DFT results

We ran the RPA on formation and cohesion (on r²SCAN's orbitals) on C15 TiCr₂ and found that its cohesive energy by the RPA is 4.05 eV per atom.
We ran the RPA on formation and cohesion (on r²SCAN's orbitals) on ScHfPt₆ [P4/mmm, No. 123] and found that its cohesive energy by the RPA is 6.60 eV per atom and its formation energy by the RPA is -1.13 eV per atom.
When Mg₅Te₄S [I-4m2, No. 119] is calculated with the RPA on formation and cohesion (on r²SCAN's orbitals), the cohesive energy by the RPA is 3.05 eV per atom and the formation energy by the RPA is -1.20 eV per atom.
When B₃N₃I₂ [Cm, No. 8] is calculated with the RPA on formation and cohesion (on r²SCAN's orbitals), the cohesive energy by the RPA is 5.14 eV per atom and the formation energy by the RPA is -0.96 eV per atom.